HSE06 on r2SCAN+rVV10 geometries predicts that an isolated slab with 6 metal-atom layers built from bulk ferroelectric Pca21 Hf₀.₅Zr₀.₅O₂ in the (010) orientation (P ∥ c, alternating Hf/Zr planes, ε_biaxial = +1.5%, clean) (remark: not checked against measurements; it may have no barrier to the lower form; only metastable; the k-mesh can miss a band edge) has an electron affinity (from the bulk band edge, mean of both faces) of 2.95 eV.